* CoCaF5 (space group No. 12), -3% (001) biaxial strain: DFT (r2SCAN) (remark: doubtful) energy relative to the unstrained cell 22.70 meV/atom
* Hf3NbO8 (space group P-4m2), -2.25% biaxial strain in the (001) plane: MS2 energy relative to the unstrained cell 22.77 meV/atom, mean in-plane stress, positive in tension -14.73 GPa
* La2SiO5 (space group No. 15), +3% (001) biaxial strain: DFT (r2SCAN) energy relative to the unstrained cell 13.32 meV/atom, mean in-plane stress, positive in tension 4.403 GPa
* Zn2Mg4Ba3Sb6 (space group No. 157), [11-20] axis strained uniaxially by -1.6%: PET-MAD-S 1.6 (machine-learned potential) energy relative to the unstrained cell 1.574 meV/atom, uniaxial stress, positive in tension -1.007 GPa
* SiO2 (space group No. 180), [0001] axis strained uniaxially by -0.8%: DFT (LDA) energy relative to the unstrained cell 0.275 meV/atom, uniaxial stress, positive in tension -0.756 GPa
* InBr (space group No. 63), -4.5% (010) biaxial strain: DFT (r2SCAN) energy relative to the unstrained cell 15.98 meV/atom, mean in-plane stress, positive in tension -1.761 GPa
* Al5Co4Ru (space group No. 65), -0.8% (001) biaxial strain: MACE-MPA-0 (machine-learned potential) energy relative to the unstrained cell 1.587 meV/atom, mean in-plane stress, positive in tension -2.649 GPa
* AuCd-type PtNb, [001], [100] shear strain component = +4.5%: SevenNet-0 (machine-learned potential) energy relative to the unstrained cell 4.037 meV/atom, shear stress 1.699 GPa
* Al2GaScO6 (space group No. 164), [0001] axis strained uniaxially by -3%: DFT (PBEsol) energy relative to the unstrained cell 7.974 meV/atom, uniaxial stress, positive in tension -8.212 GPa
* C10H24P2O4 (space group No. 12), +2% [001] uniaxial strain, lateral dimensions fixed: rVV10 energy relative to the unstrained cell 0.179 meV/atom, uniaxial stress, positive in tension 0.265 GPa
* C6F4I2 (space group No. 14), -2% (001) biaxial strain: PET-MAD-S 1.6+D3(BJ) (machine-learned potential) energy relative to the unstrained cell 0.073 meV/atom, mean in-plane stress, positive in tension -0.034 GPa
* Pt, -3.6% [001] uniaxial strain, lateral dimensions fixed: PET-MAD-S 1.6 (machine-learned potential) energy relative to the unstrained cell 15.66 meV/atom, uniaxial stress, positive in tension -9.449 GPa
* CoCu2I4 (space group No. 42), +0.75% (001) biaxial strain: MACE-MPA-0 (machine-learned potential) energy relative to the unstrained cell 0.234 meV/atom, mean in-plane stress, positive in tension 0.155 GPa
* C18H4Cl4As4S4 (space group No. 2), [001] axis strained uniaxially by +1.5%: PET-OMat-S+D3(BJ) (machine-learned potential) energy relative to the unstrained cell 0.367 meV/atom, uniaxial stress, positive in tension 0.526 GPa
* In4Al3NAs6 (space group R3m), +1.5% biaxial strain in the (0001) plane: DFT (PBEsol) energy relative to the unstrained cell 4.326 meV/atom, mean in-plane stress, positive in tension 1.939 GPa
* Al4ZrTi2O12 (space group R-3), +1.5% uniaxial strain along [11-20]: PET-OMat-S (machine-learned potential) energy relative to the unstrained cell 1.885 meV/atom, uniaxial stress, positive in tension 4.066 GPa
* Ti2In2O7 (space group No. 12), ε_biax = +2% in the (001) plane, all other strains zero: SevenNet-l3i5 (machine-learned potential) energy relative to the unstrained cell 9.556 meV/atom, mean in-plane stress, positive in tension 5.168 GPa
* Ga2Pd4Mg3 (space group No. 164), ε_biax = +2.4% in the (0001) plane, all other strains zero: MACE-MPA-0 (machine-learned potential) energy relative to the unstrained cell 13.07 meV/atom, mean in-plane stress, positive in tension 5.125 GPa
* ordered Sn0.8Ge0.2S0.8Se1.2 (space group No. 156), +3.6% [0001] uniaxial strain, lateral dimensions fixed: r2SCAN+D3(BJ) energy relative to the unstrained cell 2.130 meV/atom, uniaxial stress, positive in tension 0.806 GPa
* Al3CuIr3 (space group No. 160), ε_biax = -3.6% in the (10-10) plane, all other strains zero: MACE-MPA-0 (machine-learned potential) energy relative to the unstrained cell 59.33 meV/atom, mean in-plane stress, positive in tension -21.19 GPa
* NiBaO3 (space group No. 186), ε_biax = +2% in the (10-10) plane, all other strains zero: DFT (r2SCAN) (remark: doubtful) energy relative to the unstrained cell 6.868 meV/atom, mean in-plane stress, positive in tension 4.111 GPa
* Ti2YS4I (space group No. 123), ε_biax = -3% in the (001) plane, all other strains zero: PET-OMAD-S (machine-learned potential) energy relative to the unstrained cell 33.05 meV/atom, mean in-plane stress, positive in tension -7.735 GPa
* Hg3SnSe4 (space group No. 121), [100] axis strained uniaxially by +2%: DFT (r2SCAN) energy relative to the unstrained cell 0.383 meV/atom, uniaxial stress, positive in tension 0.233 GPa
* MoNb4Si3C8 (space group No. 156), ε_biax = +1.6% in the (0001) plane, all other strains zero: DFT (r2SCAN) energy relative to the unstrained cell 8.739 meV/atom, mean in-plane stress, positive in tension 6.939 GPa
* Pb6Cd4Se4TeS5 (space group Pm), -3% uniaxial strain along [100]: DFT (PBEsol) energy relative to the unstrained cell 4.364 meV/atom, uniaxial stress, positive in tension -1.799 GPa
* PtSi2O4 (space group No. 14), [100] axis strained uniaxially by -1%: r2SCAN+rVV10 energy relative to the unstrained cell 1.144 meV/atom, uniaxial stress, positive in tension -3.323 GPa
* CrLiKO4 (space group No. 82), +1% (001) biaxial strain: DFT (PBEsol) energy relative to the unstrained cell 0.225 meV/atom, mean in-plane stress, positive in tension 0.309 GPa
* Al5Pt2Ir3 (space group No. 123), -1% (001) biaxial strain: MACE-MPA-0 (machine-learned potential) energy relative to the unstrained cell 1.762 meV/atom, mean in-plane stress, positive in tension -2.089 GPa
* Sr2Zn3Al5 (space group P-4m2), +1.5% biaxial strain in the (110) plane: DFT (PBEsol) energy relative to the unstrained cell 3.040 meV/atom, mean in-plane stress, positive in tension 1.667 GPa
* Zr4In2AlGa (space group Cmmm), -1% biaxial strain in the (001) plane: hybrid DFT (HSE06) energy relative to the unstrained cell 3.004 meV/atom, mean in-plane stress, positive in tension -2.339 GPa
* BiNiO3 (space group R3c), +2% uniaxial strain along [0001]: DFT (r2SCAN) energy relative to the unstrained cell 1.922 meV/atom, uniaxial stress, positive in tension 3.128 GPa
* BiSnInAg3 (space group No. 146), [0001], [1-100] shear strain component = +4.5%: DFT (r2SCAN) (remark: doubtful: the cells may differ in a second way, such as a distortion that only some of them made, so their differences needn't come from the stated change) energy relative to the unstrained cell -0.537 meV/atom, shear stress 0.075 GPa